Calculated properties

## GaAl3AsSb3 (space group P3m1, No. 156), (11-20) surface plane, 10.7 Å film
HSE06 results
calculated minimum direct band gap: 1.614 eV

## Ag2CdGeSeTe3 (space group Cm, No. 8)
HSE06 results
calculated minimum direct band gap: 0.574 eV

## Tl4InBr5 (space group I4/m, No. 87), (1 0 0) surface plane, 5.2 Å film
GW (G₀W₀@r²SCAN) results
calculated minimum direct band gap: 4.949 eV

## Cs2AgCuO4 (space group Amm2, No. 38), (0 1 0) surface plane, 13.0 Å film
r²SCAN+rVV10 results
calculated minimum direct band gap: 1.300 eV

## lead sesquioxide (Pb2O3) (space group Pnma, No. 62), (0 0 1) surface plane, 8.8 Å film
HISS results
calculated minimum direct band gap: 2.255 eV

## ordered Mg0.5Hg0.5Se (space group Pna2_1, No. 33), (1 0 0) surface plane, 3.7 Å film
r²SCAN results
calculated minimum direct band gap: 2.165 eV

## Cd2SnSiAs4 (space group I-4, No. 82), (1 0 0) surface plane, 9.0 Å film
HSE06 results
calculated minimum direct band gap: 1.126 eV

## BiSO3F (space group P2_1/m, No. 11), (1 0 0) surface plane, 9.1 Å film
HSEsol+SOC results
calculated minimum direct band gap: 3.984 eV

## In2Al2AsSb3 (space group P3m1), (11-20) surface, 6.6 Å film
HSE06 results
calculated minimum direct band gap: 1.221 eV

## Cd2Hg2STe3 (space group R3m), (11-20) surface, 4.5 Å film
HSEsol results
calculated minimum direct band gap: 2.268 eV

## CsH2I (space group Pmmn, No. 59)
HSE06 results
calculated minimum direct band gap: 5.592 eV
median optical transition energy E_med: 8.801 eV

## Cs2SnHg2Te4 (space group C2/m, No. 12), (1 0 0) surface plane, 8.1 Å film
HISS+SOC results
calculated minimum direct band gap: 2.180 eV

## FrNbF6 (space group R-3, No. 148), (11-20) surface plane, 12.2 Å film
HSE06 results
calculated minimum direct band gap: 7.462 eV

## strontium monofluorophosphate (SrPO3F) (space group P2_1/c, No. 14)
HSEsol results
calculated minimum direct band gap: 7.338 eV

## Sr2Zn3O5, (010) film, about 8 Å thick (on the ordered crystal's own axes), with Hg for the outermost Zn
sX-LDA results
calculated minimum direct band gap: 2.014 eV

## Ca2PdH4 (space group I4/mmm), (100) surface, 3.5 Å film
HSEsol results
calculated minimum direct band gap: 1.792 eV